Crystal & Case & Method & Remark & Result \\
\hline
amorphous In-Ga oxide (In:Ga = 1:2) & Ga atom (bonded to 4 O; 3.23 Å from the defect) at an O vacancy holding one H (charge +1; as H on metal; the missing O was bonded to 2 In and 2 Ga; nearest metals Ga at 1.9 Å, In at 2.1 Å, In at 2.3 Å, Ga at 2.5 Å and Ga at 3.7 Å) & r²SCAN & not checked against measurements; a learned potential made the glass; the structure isn't a minimum in HSE06; without the cell's charged background, about 0.2 eV higher per unit of positive charge; with the core hole its sign may differ & initial-state Ga 1s binding energy relative to the average for gallium in the defect-free film 0.38 eV; initial-state chemical shift of the Ga 1s XPS binding energy from the same atom's defect-free value -0.02 eV \\
low-cristobalite SiO2(101) carrying 4.9 single (Q³) SiOH groups per 100 Å² & reaction O-W(NtBu)2(NMe2)* + H → O-W(NtBu)2(NMeCH2)* + H2 (hydrogen abstraction by a radical; following O-H* + W(NtBu)2(NMe2)2 → O-W(NtBu)2(NMe2)* + HNMe2; the grafted W is bonded to one O of the surface), 1.63 nm² cell & r2SCAN+rVV10 & not checked against measurements; no other adsorption site was searched & ΔE_ads of the pre-reaction complex (negative when bound) -0.06 eV \\
bare Re(0001) & ordered monolayer of the phosphonic acid C12H27O3P (R-PO(OH)2 → RPO3H* + ½ H2, R = dodecyl), 4.36 molecules per nm², 2 per cell & rev-vdW-DF2 & - & number of gauche defects in the tails 0 per cell; avg. no. of bonds to substrate 3 per molecule; mean bond length between adsorbate O and surface Re 2.29 Å \\
SiMe3(NMe2) adsorbed on bare 4H-SiC(11-20) & coverage 0.93 per nm², intact & ωB97M-V//r2SCAN+rVV10 & the same calculation in r2SCAN+rVV10 missed its lab check; at best metastable, as a reacted form is lower in r2SCAN+rVV10 & adsorption energy (negative if bound) -2.00 eV \\
Hf substituting for Si close to the interface of SiO2 with the polar 4H-SiC surfaces & 2.5 Å into the amorphous SiO2 from interface 2, the C face, (000-1), of 4H-SiC against SiO2, at a site bonded to 1 C + 3 O & HSE06 & one site in one model; a metastable level; includes a wider rearrangement of the stack; its rebonding leaves an atom further out short of a bond; this method missed its lab check & ε(+1/0) − E_VBM, 4H-SiC 1.68 eV; thermodynamic charge-transition level ε(+1/0) below the conduction-band minimum of 4H-SiC 1.45 eV; thermodynamic transition level ε(+1/0) relative to the valence band maximum of amorphous SiO2 3.94 eV; trap depth below the conduction band of amorphous SiO2, +1/0 transition 3.53 eV; ε(0/-1) − E_VBM, 4H-SiC 1.32 eV; thermodynamic charge-transition level ε(0/-1) below the conduction-band minimum of 4H-SiC 1.81 eV \\
single Sn adatom on uncoated TiC(100) & - & transition-state theory on RPBE with r2SCAN+rVV10's prefactor & the same calculation in r2SCAN+rVV10 missed its lab check on barriers & single-path hopping rate in the most favourable direction at 25 °C 7.7e+10 s⁻¹ \\
step Ir(1,5-COD)(Cp)* + O* ⟶ Ir(cyclo[CCH2CH2CHCHCH2CH2CH])(Cp)* + OH* on the (111) surface of Ir & cod: 1,5-cyclooctadiene & harmonic transition-state theory on rev-vdW-DF2 & this method missed its lab check on barriers; an adsorbate's ring lies on the surface, and has nearly left its metal; a lower path, on which other bonds change too, may exist & log₁₀(k_−1/s⁻¹), reverse step, per site with θ = 1 for each reacting adsorbate, T = 300 °C -12.0 \\
beta-Ga2O3 & Li_Ga-H_i pair, charge 0, spin 1/2, on the Ga site with 4 O at a mean 1.84 Å, about C1 symmetry & r2SCAN on HSE06 geometries & - & total net spin on gallium atoms -0.02 electrons; total net spin on hydrogen atoms 0.00 electrons; total net spin on lithium atoms 0.00 electrons; total net spin on oxygen atoms 1.03 electrons \\
reaction CoCp(CO)2* → Co(cyclo[CCHCHCHCH])(CO)2* + H* on Si-terminated CoSi2(111) precovered with 3.4 (Cp) per nm² & 1.49 nm² cell & r2SCAN+rVV10//rev-vdW-DF2 & the same calculation in rev-vdW-DF2 missed its lab check on clean surfaces' barriers; the barrier may be far too high, as the path may not begin at the reactant's lowest pose; the surface itself rearranges; the layer rearranges into a higher form than its reference, and a lower one may exist; the search may have missed a lower arrangement of the layer & activation energy (E_a) relative to the adsorbed reactant state 1.84 eV; transition-state level on the energy profile, with the gas-phase reactant as zero 1.07 eV \\
excess Ir atom in non-crystalline Nb2O5 & mean over cells' lowest sites & r2SCAN+rVV10 on r2SCAN geometries & not checked against measurements; a learned potential made the glass; a charge between them is left out, as it didn't stay on the guest & (1+/1-) CTL above the VBM 2.73 eV \\
La-doped tetragonal (P42/nmc) Hf0.25Zr0.75O2 with La on 6.25% of cation sites and compensating vacancies on 1.56% of O sites & stress-free, one quasi-random Zr23Hf7La2O63 cell & r2SCAN+rVV10 & not checked against measurements & bulk modulus K (VRH) 171 GPa; shear modulus (Voigt–Reuss–Hill average) 55 GPa \\
a single Ru adatom on Cu(100) with W in a quarter of its top layer & - & r2SCAN+rVV10 & not checked against measurements; a lower site may have been missed; the adatom is metastable, as it's lower once it enters or rearranges the surface; it may sink or react before it hops; the adatom is partly embedded, or the surface buckles under it; the added element's arrangement is assumed & adatom migration barrier for hopping in the most favourable direction 0.642 eV; activation barrier for atomic exchange between the adatom and the surface layer 0.675 eV \\